r2SCAN run on MgCa2BaSi2O8 [P-3, No. 147] finished: strongest infrared line = 882 cm-1, strongest infrared line's intensity = 2742 km/mol, total infrared intensity = 9262 km/mol, highest polar longitudinal frequency = 1078 cm-1